Crystal, Space group, Case, Theory, Result
NbKO3, Pm-3m, "ε = +2.4% along [111], all other strain components zero", DFT-PBEsol, "energy relative to the unstrained cell 6.567 meV/atom; uniaxial stress, positive in tension 7.238 GPa"
SnZn2GeO6, R3, "biaxial ε∥ = -2.4%, (0001) plane", PET-OMat-S (machine-learned potential), "energy relative to the unstrained cell 14.53 meV/atom; mean in-plane stress, positive in tension -8.979 GPa"
MnFe2Co, P2/m, +2% biaxial strain in the (001) plane, PET-OMat-S (machine-learned potential), "energy relative to the unstrained cell 7.527 meV/atom; mean in-plane stress, positive in tension 5.003 GPa"
Sn6Cu5Co, P-3m1, "ε = +2% along [1-100], all other strain components zero", PET-OMat-S (machine-learned potential), "energy relative to the unstrained cell 2.597 meV/atom; uniaxial stress, positive in tension 2.107 GPa"